Computed values

formula; space group; case; method; remark; result; observed
LaSm3N4; Pm-3m, no. 221; -; HISS; -; maximum local spin moment 4.954 Bohr magnetons; -
Zr2AgNiCu2In2; P-4m2, no. 115; -; DFT-HSE06; -; computed band gap E_g 0.00 eV; -
Ti10ON; P-1, no. 2; -; DFT-r2SCAN; -; DOS near E_F (about ±0.4 eV) 0.768 states/eV per atom; -
Sc2Rh4ZnAl; R-3m; -; PET-OMat-S (machine-learned potential); -; compression modulus 153 GPa; -
W2CoPtNi2; P4mm, no. 99; -; DFT-PBEsol; -; "elastic constant C11 467.8 GPa; elastic constant C12 160.9 GPa; elastic constant C13 220.9 GPa; elastic constant C33 344.7 GPa; elastic constant C44 155.3 GPa; VRH Poisson's ratio 0.329"; -
FeCo4Ni8; C2/m; -; PBEsol+DMFT; -; computed band gap E_g 0.00 eV; -
CoCu6Al; P4/mmm, no. 123; -; DFT-PBEsol; -; "lattice parameter a 3.609 Å; lattice parameter c 7.065 Å; density ρ 8.432 g cm⁻³; average nearest-neighbor distance ⟨d_NN⟩ 2.510 Å"; -
ZrNi2Si5; I4/mmm, no. 139; -; MACE-MPA-0 (machine-learned potential); -; compression modulus 112 GPa; -
hafnium germanate (HfGeO4); Cmmm, no. 65; -2.4% biaxial strain in the (100) plane; WC; -; computed E_g (direct) 1.452 eV; -
silica (SiO2); I41/amd, no. 141; -; DFT (LDA); doubtful: it includes the strain energy of another functional's geometry; heat of formation -3.08 eV per atom; SiO2 (phase not stated): formation enthalpy -911 kJ/mol (298 K, crystalline)
MgSc2O4; Cmce, no. 64; -; DFT-r2SCAN; doubtful; harmonic mean of the directional hole effective masses 1.358 m₀; -
ordered Zr0.5Ti3.5AuAg; I4mm, no. 107; +2.25% biaxial strain in the (001) plane, other dimensions held; EAM (force field); doubtful: it relaxed to a cell whose proportions differ from the given one's by over 8%; "ΔE vs. the undeformed cell 11.90 meV/atom; average in-plane stress (tensile positive) 4.376 GPa"; -
TiSHCl; R3m; -; rVV10; -; mean atomic volume 15.0 A^3/atom; -
Ni3Ag7; C2/m, no. 12; -; PET-OMat-S (machine-learned potential); -; mean atomic volume 15.6 A^3/atom; -
BaSrNH; P63mc, no. 186; -; r²SCAN+D3(BJ); -; heat of formation -0.57 eV per atom; -
Pt5NiAu4; P4/mmm, no. 123; -; PET-OMat-S (machine-learned potential); -; mean atomic volume 16.0 A^3/atom; -
PbHg4Se2Te3; I-4m2, no. 119; -; PET-OMat-S (machine-learned potential); -; heat of formation -0.17 eV per atom; -
V2Fe3Pt3; Pmmm, no. 47; -; DFT-r2SCAN; doubtful; "DOS near E_F (about ±0.2 eV) 0.551 states/eV per atom; spin polarization around the Fermi energy -77.44 %; maximum local spin moment 3.010 Bohr magnetons"; -
H6SeSBr2; R3m, no. 160; +1% biaxial strain in the (0001) plane, other dimensions held; rev-vdW-DF2; -; "ΔE vs. the undeformed cell 0.330 meV/atom; average in-plane stress (tensile positive) 0.503 GPa"; -
Co6BGa2; P-62m, no. 189; spins ferromagnetic; PBEsol+SOC; -; net spin moment 0.68 μB/atom; -
NiOBr; Pmmn; -; r²SCAN+rVV10+SOC; -; net spin moment 0.34 μB/atom; -
In2SbSe; R-3m, no. 166; -; PET-OMat-S (machine-learned potential); -; heat of formation -0.19 eV per atom; -
V2Pt6B; Fm-3m, no. 225; -; DFT-r2SCAN; -; net spin moment 0.56 μB/atom; -
Be2CuScTe4; I-42m; -; SevenNet-l3i5 (machine-learned potential); -; heat of formation -0.45 eV per atom; -